Computed values

1. GaY6Te5 [C2/m]: r2SCAN+rVV10 wavelength (dip in reflectance) 420 nm, reflectance (dip in reflectance) 24 %
2. Ni2MgCa2 [C2/c]: r2SCAN wavelength (dip in reflectance) 440 nm, reflectance (dip in reflectance) 55 %
3. Sr2MgPd3Sb4 [P-4m2]: r2SCAN wavelength (dip in reflectance) 560 nm, reflectance (dip in reflectance) 27 %
4. InAu2Y2 [P4/mbm]: r2SCAN wavelength (dip in reflectance) 540 nm, reflectance (dip in reflectance) 45 %
5. AlAuCa [Pnma]: r2SCAN wavelength (dip in reflectance) 530 nm, reflectance (dip in reflectance) 51 %
6. NbSe3 [P21/m]: r2SCAN+rVV10 wavelength (dip in reflectance) 520 nm, reflectance (dip in reflectance) 31 %
7. SnTe2 [R-3m]: r2SCAN+rVV10 wavelength (dip in reflectance) 450 nm, reflectance (dip in reflectance) 31 %
8. Ca2PtGe2 [C2/m]: r2SCAN wavelength (dip in reflectance) 520 nm, reflectance (dip in reflectance) 40 %
9. ZrScY2N4 [P2/m]: r2SCAN wavelength (dip in reflectance) 650 nm, reflectance (dip in reflectance) 1 %
10. PtCrTi2 [P4/mmm]: r2SCAN wavelength (dip in reflectance) 520 nm, reflectance (dip in reflectance) 52 %
11. GaPt2Mg4Si [P-6m2]: r2SCAN wavelength (dip in reflectance) 690 nm, reflectance (dip in reflectance) 50 %
12. AuRhMgSc [F-43m]: r2SCAN wavelength (dip in reflectance) 490 nm, reflectance (dip in reflectance) 40 %
13. Pd2MgBa2 [C2/m]: r2SCAN wavelength (dip in reflectance) 450 nm, reflectance (dip in reflectance) 40 %
14. AlGaNb4C2 [P-6m2]: r2SCAN wavelength (dip in reflectance) 470 nm, reflectance (dip in reflectance) 44 %
15. Pd6Ba2As3 [P-62m]: r2SCAN wavelength (dip in reflectance) 560 nm, reflectance (dip in reflectance) 46 %
16. In2Nb [P4/mmm]: r2SCAN wavelength (dip in reflectance) 720 nm, reflectance (dip in reflectance) 45 %
17. Ca2PtGeSi2 [Fmmm]: r2SCAN wavelength (dip in reflectance) 440 nm, reflectance (dip in reflectance) 40 %
18. Ga2InRhSc3Ge2 [Amm2]: r2SCAN wavelength (dip in reflectance) 560 nm, reflectance (dip in reflectance) 48 %
19. Sr2Ag3Ge [Pmm2]: r2SCAN wavelength (dip in reflectance) 660 nm, reflectance (dip in reflectance) 43 %
20. La3AsS2 [Immm]: r2SCAN+rVV10 wavelength (dip in reflectance) 660 nm, reflectance (dip in reflectance) 7 %
21. AlInNi4La2 [P-3m1]: r2SCAN wavelength (dip in reflectance) 740 nm, reflectance (dip in reflectance) 53 %
22. Ga3PdSr2Ge4 [P-4m2]: r2SCAN wavelength (dip in reflectance) 470 nm, reflectance (dip in reflectance) 49 %
23. LaCuAgSi2 [I-4m2]: r2SCAN wavelength (dip in reflectance) 690 nm, reflectance (dip in reflectance) 45 %
24. Y3Mg3Au2Zn [P-62m]: r2SCAN wavelength (dip in reflectance) 460 nm, reflectance (dip in reflectance) 57 %